Calculated properties

Crystal & Space group & Case & Functional & Remark & Formation energy E_f [eV] \\
\hline
In6AlSb7 (indium aluminum antimonide) & R3 & neutral antisite aluminum on the indium sublattice (Al_In) (site 2 of 2), 42-atom cell, from the pure elements & r²SCAN & - & 0.00 \\
V3C (vanadium carbide) & Pmmn & neutral vanadium vacancy (Vac_V) (15-fold site), 32-atom cell, C-rich & r²SCAN & - & 3.12 \\
Pd8Zn2P (palladium zinc phosphide) & P4/mmm & neutral antisite palladium on the zinc sublattice (Pd_Zn), 44-atom cell, from the pure elements & r²SCAN & - & 1.06 \\
TaNb2CN2 & P3m1 & neutral niobium vacancy (V_Nb) (site 1 of 4), 48-atom cell, from the pure elements & r2SCAN-L & doubtful: it includes the strain energy of another functional's geometry & 3.42 \\
NaHCN2 & Pbcm & neutral antisite nitrogen on the carbon sublattice (N_C), 40-atom cell, from the pure elements & GGA-PBEsol & - & 2.08 \\
ordered ZnSe0.75Te0.25 & Amm2 & neutral zinc vacancy (V_Zn) (next to 4 Se), 32-atom cell, from the pure elements & DFT-LDA & doubtful: it includes the strain energy of another functional's geometry & 2.99 \\
In5AlAs3Sb3 & Pm & neutral indium vacancy (V_In) (site 2 of 5), 24-atom cell, from the pure elements & r²SCAN & doubtful & 3.00 \\
Ni-Ag-In compound NiAg3In6 & P3m1 & neutral indium vacancy (V_In) (next to 5 Ag and 6 In), 30-atom cell, from the pure elements & r²SCAN & doubtful & 0.44 \\
LaTaN2O & Pmc21 & neutral Ta vacancy, 40-atom cell, from the pure elements & DFT-LDA & doubtful: it includes the strain energy of another functional's geometry & 13.69 \\
WMo3S2Te6 & Cm & neutral Te vacancy (site 5 of 6), 24-atom cell, from the pure elements & revTPSS & doubtful: it includes the strain energy of another functional's geometry & 2.98 \\
Y3SeS2 & P-3m1 & neutral N interstitial, 24-atom cell, from the pure elements & GGA-PBEsol & - & -0.42 \\
MgSn2HgTe4 & P2/m & neutral Sn vacancy (site 2 of 2), 32-atom cell, from the pure elements & HSE & doubtful: it includes the strain energy of another functional's geometry & 0.25 \\
Ba2SrHf2O7 & I4/mmm & neutral Sr-on-Hf antisite, 24-atom cell, from the pure elements & PET-OMat-S (machine-learned potential) & - & 9.46 \\
K2NaAg3C6N6 & P-31m & neutral antisite sodium on the silver sublattice (Na_Ag), 36-atom cell, from the pure elements & vdW-DF3-opt2 & doubtful: it includes the strain energy of another functional's geometry & -1.19 \\
Pd-Au-Ag compound PdAu2Ag5 & Pbam & neutral gold vacancy (V_Au), 32-atom cell, from the pure elements & WC & doubtful: it includes the strain energy of another functional's geometry & 1.48 \\
Fe-Co-Pt compound FeCoPt2 & I4/mmm & neutral boron interstitial defect (B_i), 32-atom cell, from the pure elements & SOGGA11 & doubtful: it includes the strain energy of another functional's geometry & 0.72 \\
ordered Mg0.4Cd0.4Hg0.2Te & C2 & neutral antisite mercury on the cadmium sublattice (Hg_Cd), 30-atom cell, from the pure elements & HSE & - & 0.67 \\
Y6RuI10 & P-1 & neutral O interstitial, 34-atom cell, from the pure elements & MACE-MPA-0 (machine-learned potential) & - & -4.27 \\
Ca-Ir-Zn-Ga compound Ca2Ir3ZnGa4 & P-4m2 & neutral antisite iridium on the calcium sublattice (Ir_Ca), 30-atom cell, from the pure elements & DFT-LDA & doubtful: it includes the strain energy of another functional's geometry & 4.05 \\
Na2LaYSe4 (sodium lanthanum yttrium selenide) & P2/m & neutral lanthanum interstitial (La_i), 32-atom cell, from the pure elements & r²SCAN & - & 0.63 \\
Zr4GaSnN2 (zirconium gallium tin nitride) & P-6m2 & neutral antisite zirconium on the gallium sublattice (Zr_Ga), 32-atom cell, from the pure elements & optB88-vdW & doubtful: it includes the strain energy of another functional's geometry & 1.70 \\
YFeSi (yttrium iron silicide) & P4/nmm & neutral yttrium vacancy (V_Y), 24-atom cell, from the pure elements & DFT-LDA & doubtful: it includes the strain energy of another functional's geometry & 3.76 \\
Co-Ni-Al compound Co2NiAl & I-4m2 & neutral antisite aluminum on the cobalt sublattice (Al_Co) (site 1 of 2), 32-atom cell, from the pure elements & r²SCAN & doubtful: it includes the strain energy of another functional's geometry & 0.11 \\
Mg-Y-Ni compound MgYNi4 & F-43m & neutral magnesium vacancy (V_Mg), 24-atom cell, from the pure elements & r²SCAN & - & 1.32 \\
Pd-In-Sn compound Pd12In3Sn & P4/mmm & neutral indium vacancy (V_In) (site 1 of 2), 32-atom cell, from the pure elements & r2SCAN+SOC & doubtful: it includes the strain energy of another functional's geometry & 3.41 \\
MoRuIrO6 (molybdenum ruthenium iridium oxide) & P3m1 & neutral hydrogen interstitial defect (H_i), 36-atom cell, from the pure elements & GGA-PBEsol & - & 0.89 \\
Ti5O & C2/c & neutral Ti vacancy (site 1 of 3), 36-atom cell, Ti-rich & GGA-PBEsol & - & 2.80 \\
Y3Ni7Ge4 (yttrium nickel germanide) & C2/m & neutral antisite nickel on the germanium sublattice (Ni_Ge) (6-fold site), 28-atom cell, from the pure elements & DFT-LDA & doubtful: it includes the strain energy of another functional's geometry & 1.45 \\
Sr2Ir4SnSb3 & P-4m2 & neutral Sb vacancy (4-fold site), 30-atom cell, from the pure elements & GGA-PBEsol & - & 2.87 \\
Ba-Sr-Ag compound BaSr2Ag6 & P6/mmm & neutral antisite barium on the strontium sublattice (Ba_Sr), 27-atom cell, from the pure elements & GGA-PBEsol & - & -0.02 \\
NaSrGaF6 (sodium strontium gallium fluoride) & P312 & neutral oxygen interstitial defect (O_i), 27-atom cell, from the pure elements & SevenNet-0+D3(BJ) (machine-learned potential) & - & 2.31 \\
V-Ni compound VNi7 & P-6m2 & neutral nickel vacancy (Vac_Ni) (site 1 of 3), 24-atom cell, Ni-rich & MACE-MPA-0 (machine-learned potential) & - & 1.59 \\